Calculated properties

compound	case	method	remark	packing density with the lowest energy per molecule (out of 2.99, 3.74 and 4.99) [molecules/nm²]
hexagonal La2O3, clean (0001) surface	ordered monolayer of the sulfonic acid C18H38O3S (R-SO3H → RSO3* + H*, R = octadecyl, H* on a surface anion)	optB88-vdW on rev-vdW-DF2 geometries	this kind of calculation missed its lab check; at one density or more, includes a rearrangement of the surface	2.99